DFT results

| Crystal | Symmetry | System | Theory | Remark | Result |
|---|---|---|---|---|---|
| elemental silicon (Si) | - | Zn_{Si}-C_{Si} complex, charge -1, spin 1/2, about Cs symmetry, nucleus: Si with 4 Si at 2.36 to 2.38 Å, 2.37 Å from the atom with the most spin, mean of 2 alike | r2SCAN on HSE06 geometries | - | net spin on the atom (in its Voronoi cell) 0.045 electrons |
| α-quartz silicon dioxide | - | Ge_{Si}-Al_{Si} complex, charge 0, spin 1/2, about C1 symmetry, nucleus: Si with 4 O at 1.60 to 1.62 Å, 3.89 Å from the atom with the most spin | r2SCAN on HSE06 geometries | HSE06, which gave the structure, may spread the hole too far | net spin on the atom (in its Voronoi cell) -0.002 electrons |
| β-trisilicon tetranitride | - | Va_{N}-O_{N} complex, charge -1, spin 1/2, on the N site with 3 Si at a mean 1.73 Å and the N site with 3 Si at a mean 1.74 Å, about Cs symmetry, nucleus: Si with 3 N at 1.73 to 1.78 Å and 1 Si at 2.33 Å, 2.33 Å from the atom with the most spin, mean of 2 alike | HSE | - | net spin on the atom (in its Voronoi cell) 0.040 electrons; net s spin on the atom (in its PAW sphere) -0.004 electrons; net p spin on the atom (in its PAW sphere) -0.003 electrons; net d spin on the atom (in its PAW sphere) 0.007 electrons |
| monoclinic hafnium dioxide | P2₁/c, #14 | N_{O}-F_{O} complex, charge -1, spin 1/2, on the O site with 4 Hf at a mean 2.20 Å and the O site with 3 Hf at a mean 2.08 Å, about C1 symmetry, nucleus: Hf with 7 O at 2.05 to 2.23 Å, 3.38 Å from the atom with the most spin | PBEsol on HSE06 geometries | - | net spin on the atom (in its Voronoi cell) 0.037 electrons |
| 4H-carborundum | P6₃mc, #186 | point defect Mn_{Si}, 4H polytype, charge 0, spin 3/2, on the hexagonal site of Si, about C3v symmetry, nucleus: Mn with 4 C at 1.96 to 2.00 Å, part of the defect and with the most spin | DD-PBE0 on HSE06 geometries | may be spin-contaminated | net spin on the atom (in its Voronoi cell) 3.134 electrons |